DFT results

Formula	Symmetry	Case	Method	Remark	Result
N(CH3)2-covered Co/Si-terminated CoSi(100)	-	slab cell with a surface area of 1.17 nm²	r2SCAN+rVV10//rev-vdW-DF2	not checked against measurements; the surface itself rearranges; a forced packing, past saturation; the energy of spin polarization is rev-vdW-DF2's; the slab's lower magnetic state isn't used	Ē_f per adsorbate (θ = 6.8 nm⁻², zero of energy: CH4(g), NH3(g), H2(g)) 2.35 eV
CoAl(110) slab with one Ti atom substituted at the Al site 4.1 Å below its Al/Co-terminated surface	-	-	r2SCAN+rVV10 on rescaled rev-vdW-DF2 geometries	the same calculation in rev-vdW-DF2 missed its lab check on pure metals; the slab may have a lower magnetic state	substitution energy E_sub (Ti on the Al site, elemental solid reference states) 0.07 eV
decomposition of chemisorbed or physisorbed HCO to surface-bound CO and H on Al/Rh-terminated RhAl(110)	-	-	optB88-vdW//rev-vdW-DF2	the same calculation in rev-vdW-DF2 missed its lab check	E_TS − E_IS, with the adsorbed reactant as initial state 0.76 eV
amorphous In-Ga oxide (In:Ga = 1:5)	-	Ga atom (bonded to 4 O at 1.85 to 1.87 Å), defect-free, quenched sample 1	r2SCAN with semicore states	such values missed their lab check; a learned potential made the glass	⁷¹Ga quadrupole coupling C_Q (eQV_zz/h) -13.3 MHz
clean Cu(111)	-	reaction Ta(NMe2)5 → C10H29N5Ta* + H* (by C-H scission; Ta(NMe2)5 = pentakis(dimethylamido)tantalum) at a full inhibitor layer of acetic acid (bound by AcOH → C2H3O2* + ½ H2; 6.7 per nm²), less one molecule per cell,, 1.48 nm² supercell, gas pressure 10 Pa	transition-state theory on rev-vdW-DF2//r2SCAN+rVV10	not checked against measurements; assumes that the H is carried off; the inhibitors move aside, over an unknown barrier; with estimated vibrations	log10 of the net rate per site in s⁻¹ at 150 °C, ignoring competing reactions -16.4; log10 of the net rate per site in s⁻¹ at 250 °C, ignoring competing reactions -13.6; log10 of the net rate per site in s⁻¹ at 350 °C, ignoring competing reactions -11.7
methylated a-SiO2 representing SiOCH, with surface densities of 2.8 nm⁻² for Si-CH3 and 1.4 nm⁻² for OH	-	tris(acetylacetonato)iridium adsorbed on a full inhibitor layer of (dimethylamino)trimethylsilane (bound by SiMe3(NMe2) + H* → SiC3H9* + C2H7N; 0.7 per nm²), in-plane cell area 1.45 nm²	HSE06-D3(BJ)//r2SCAN+rVV10	not checked against measurements; crowded by its periodic images; one patch of a glass that a learned potential made; the slab may have a lower form	E_ads of the molecule (negative = bound) -1.16 eV
Mo	Im-3m, No. 229	interstitial N paired with interstitial O, 108-atom host supercell	RPBE on rescaled r2SCAN geometries	not checked against measurements; the interaction reaches far, so further shells and periodic images may matter; only an order of magnitude, with no vibrational entropy	log10 of the equilibrium association constant K = [XY]/([X][Y]) in dilute solution at 100 °C (pair and free-solute concentrations per host atom) 7.7; log10 of the equilibrium association constant K = [XY]/([X][Y]) in dilute solution at 400 °C (pair and free-solute concentrations per host atom) 4.4
(Y,Gd):Hf0.5Zr0.5O2, tetragonal P42/nmc, 6.25% Y plus 6.25% Gd cation-site substitution with compensating vacancies on 3.12% of O sites	-	fully relaxed, single Hf14Zr14Y2Gd2O62 SQS	r2SCAN+rVV10	the tetragonal cell is distorted, and is tetragonal only on average; nearer to cubic than to tetragonal	Z*(Y), mean 3.98 e; Z*(Hf), mean 5.24 e; Z*(Zr), mean 5.35 e; Z*(Gd), mean 4.06 e; Z*(O), mean -2.65 e
polar orthorhombic (Pca21) HfO2 with N on 1.56% of the anion sites and F on 1.56% of the anion sites	-	stress-free, Hf32O62NF cell	r2SCAN+rVV10	-	cell volume divided by the number of cation sites 33.19 Å^3; avg. polar displacement of anions vs. ideal fluorite lattice sites 0.284 Å
the gas-phase dissociative electron attachment e⁻ + IrBr3 → IrBr2 + Br⁻	-	-	CCSD(T)//ωB97X-D3(BJ)	not checked against measurements	thermochemical reaction threshold ΔE(0 K) -1.25 eV
gaseous ZrCl3I	-	name: trichloroiodozirconium	r2SCAN-D4//ωB97X-D3(BJ)	-	vertical ionization potential 10.00 eV
clean W(110)	-	reaction MoF6 → MoF5* + F* at a full inhibitor layer of acetylacetone (enol) (bound by Hacac → C5H7O2* + ½ H2; 2.7 per nm²), less one molecule per cell,, 1.48 nm² supercell, gas pressure 10 Pa	transition-state theory on r2SCAN+rVV10	not checked against measurements; from a constrained structure, not a true saddle; with estimated vibrations	log10 of the net rate per site in s⁻¹ at 250 °C, ignoring competing reactions 4.2; log10 of the net rate per site in s⁻¹ at 400 °C, ignoring competing reactions 4.1; log10 of the net rate per site in s⁻¹ at 550 °C, ignoring competing reactions 4.1
gas-phase reaction RuOF3 → RuF3 + O	-	-	a collision-limit estimate on r2SCAN-D4//PBE0-D3(BJ) with Lindemann falloff	not checked against measurements	log10 of an upper bound on the rate constant in s⁻¹ at 300 °C, in 100 Pa of N2 -23.1
Ru2Al3	I4/mmm	Os2Al3-type structure, in tension along [001], other stresses relaxed	r²SCAN	-	elastic modulus E in the small-strain limit 249 GPa
Ir	Fm-3m	Fe migration by the vacancy mechanism, on Ir's site, paired with a vacancy of Ir	RPBE on r2SCAN geometries	the same calculation in r2SCAN missed its lab check on differences between solutes	diffusion activation energy at the equilibrium vacancy concentration 3.78 eV; extrinsic diffusion activation energy (fixed vacancy concentration) 2.30 eV
gaseous WO	-	name: tungsten monoxide	B2GP-PLYP-D3(BJ)//ωB97X-D3(BJ)	not checked against measurements; includes a large, rough spin-orbit shift; spin-contaminated	vertical detachment energy of the anion 0.93 eV
reaction [Ca(H2O)9]²⁺ + C2O4²⁻ ⇌ [Ca(C2O4)(H2O)6] + 3 H2O in aqueous solution	-	ligand, in any protonation state: oxalate	LC-ωPBE-D3(BJ)/SMD//B3LYP-D4 with no outer waters	the same calculation in ωB97M-V/SMD missed its lab check; the method's mean absolute error on like measurements is 8.8 log units	log10 of the complex formation constant at 25 °C 13.3
CH2CHCH2* → CH2CHCH* + H* on Si-terminated CoSi2(111) with 16.1 Si/nm² preadsorbed	-	slab cell with a surface area of 1.12 nm²	harmonic transition-state theory on r2SCAN+rVV10//rev-vdW-DF2	the same calculation in rev-vdW-DF2 missed its lab check on clean surfaces' barriers	log10 k_f(200 °C) in s⁻¹ -1.2; log10 k_f(300 °C) in s⁻¹ 1.5; log10 k_f(400 °C) in s⁻¹ 3.4; log10 of the backward rate constant in site⁻¹ s⁻¹ at 300 °C and unit coverages 0.9
slab model of the orthorhombic Pca21 Hf0.5Zr0.5O2 (101) surface (free-standing, 8 cation layers)	-	polar axis: c, ordering: alternate Hf/Zr planes, surface substitution: O → NH, count on each face: 3 per 37 Å² cell	r2SCAN+rVV10	not checked against measurements; it may have no barrier to the lower form; sensitive to the arrangement of H; only metastable; the k-mesh can miss a band edge	ionization potential E_vac − E_VBM at the positively polarized surface 3.21 eV; ionization potential of the negatively polarized surface 5.04 eV; E_ea (positively polarised face) 1.27 eV; EA of the negatively polarized surface 3.10 eV; theoretical band-gap energy (counting any surface states) 1.94 eV
TiN(111) surface with a full O monolayer at bulk-continuation N sites, one in three O present as O-H	-	reaction O-H* + MoO2Br2 → O-MoOBr2(OH)*, in-plane cell area 0.93 nm²	r2SCAN+rVV10	this method missed its lab check on barriers	E_TS relative to the separated reactants -1.26 eV
substitutional As at a top-layer Al site of the Al/Ir-terminated IrAl(110) surface	-	-	r2SCAN+rVV10 on rescaled rev-vdW-DF2 geometries	the same calculation in rev-vdW-DF2 missed its lab check on pure metals	substitutional incorporation energy (As source: gaseous AsH3 minus 3/2 H2, Al sink: crystalline Al) 0.22 eV; energy change on moving the impurity to this site from an equivalent site 4.4 Å below the surface -2.95 eV
gas-phase reaction [Sc(OSiMe3)3]2 → 2 Sc(OSiMe3)3	-	-	a collision-limit estimate on ωB97M(2)//PBE0-D3(BJ)	not checked against measurements	log10 of the upper-bound first-order rate constant (s⁻¹) in the high-pressure limit at 200 °C -8.9; log10 of the upper-bound first-order rate constant (s⁻¹) in the high-pressure limit at 300 °C -2.9; log10 of the upper-bound first-order rate constant (s⁻¹) in the high-pressure limit at 400 °C 1.3
HNMe2 adsorbed on amorphous Si2N2O with 1.7 NH2, 3.4 OH and 3.4 NH per nm²	-	coverage 0.85 per nm², intact	r2SCAN+rVV10	not checked against measurements; one small patch, and a learned potential made the glass; the surface is metastable, as it has a lower form	adsorption energy, negative when adsorption is favourable -0.79 eV
amorphous In-Ga-Zn oxide (In:Ga:Zn = 3:1:2)	-	O atom (bonded to 3 In and 1 Zn; 3.19 Å from the defect) at an O vacancy holding one H (charge -1; as H on metal; the missing O was bonded to 3 In and 1 Zn; nearest metals In at 1.7 Å, In at 2.1 Å, In at 2.5 Å, In at 2.7 Å and Zn at 3.7 Å)	LAK on r2SCAN geometries	such values missed their lab check; a learned potential made the glass; it may ionize in a larger cell; metals trap two of the electrons, and in HSE06 such forms are almost never as stable as charge +1	oxygen-17 quadrupolar coupling C_Q 2.11 MHz
layered hexagonal (held flat) Al0.67Sc0.33N with La on 16.7% of the cation sites	-	clamped to the wurtzite phase's (0001) plane at -2% biaxial strain, one quasi-random Al24Sc16La8N48 cell	HSE06 on r2SCAN+rVV10 geometries	this method missed its lab check	theoretical band-gap energy (counting any defect levels) 2.54 eV
gas-phase dissociative ionization e⁻ + MePO3H2 → PO(OH)2 + CH3⁺ + 2 e⁻	-	parent molecule: methylphosphonic acid	PBE0-D3(BJ)//ωB97X-D3(BJ)	not checked against measurements	thermochemical reaction threshold ΔE(0 K) 13.85 eV
aqueous Ge-O scission with the HF/H3O⁺ pair as the etchant (GeCl3-OGeH3 cluster for GeO2)	-	3 extra explicit H2O, [preassociated etchant] = 1 M, associative mechanism	ωB97M-V/SMD//B3LYP-D4	this method missed its lab check	contribution of the gas-phase electronic energy to Δ‡G at T = 25 °C -17.4 kJ/mol; solvation contribution to the Gibbs free energy of activation (implicit solvent, 25 °C) -6.5 kJ/mol; ΔZPE term of the free-energy barrier ΔG‡ at 25 °C 10.8 kJ/mol; ΔH‡_thermal (25 °C, excl. ZPE) -0.6 kJ/mol; −TΔS contribution to ΔG‡ at 25 °C 61.0 kJ/mol
Co on 1L 1T-SnS2 (one adsorbed atom)	-	-	r2SCAN+rVV10	-	nearest-neighbor S distance at the lowest-energy site 2.18 Å; vertical distance above the outermost atom of the clean surface, at the minimum-energy site 0.05 Å; net atomic charge from Bader analysis at the most stable site 0.49 e; Hirshfeld spin moment (absolute value) of the adsorbed atom at its global-minimum adsorption site 1.20 Bohr magnetons
the aqueous cleavage of the Si-N bond of SiF3-NH2 (a cluster model of silicon nitride) by HF	-	3 further explicit waters, etchant at 1 mol/L, associative path	B3LYP-D4/C-PCM	this method missed its lab check; ωB97M-V's Si-N barriers are far below those from measured etch rates	free energy difference at 25 °C between the two points that fix the ωB97M-V barrier (upper minus lower) 72.1 kJ/mol
gaseous Si5H12	-	name: neopentasilane	binary-encounter-Bethe (BEB) theory on Hartree-Fock orbitals with an ωB97M-V threshold	not checked against measurements	total electron ionization (EI) cross-section maximum 21.4 Å²; electron impact energy at maximum σ_ion 58 eV
the aqueous cleavage of the Si-O bond of SiF3-OSi(CH3)3 (a cluster model of a silylated oxide or low-k film) by HF	-	3 further explicit waters, etchant at 1 mol/L, associative path	ωB97M-V/SMD//B3LYP-D4	this method missed its lab check	ΔE_elec of the product complex vs. separated reactants -44.6 kJ/mol
a-In–Ga–Zn–O with cation ratio In:Ga:Zn = 4:2:3	-	Ga atom (bonded to 4 O; to 5 O without the defect; 2.40 Å from the defect) at an O vacancy (charge +2; the missing O was bonded to 1 In, 2 Ga and 1 Zn; nearest metals In at 2.2 Å, Ga at 2.2 Å, Ga at 2.4 Å, Zn at 3.1 Å and Ga at 3.2 Å)	r²SCAN	such values missed their lab check; a learned potential made the glass; the structure isn't a minimum in HSE06	⁷¹Ga quadrupole coupling C_Q (eQV_zz/h) 21.0 MHz; asymmetry η_Q of the quadrupole coupling tensor 0.36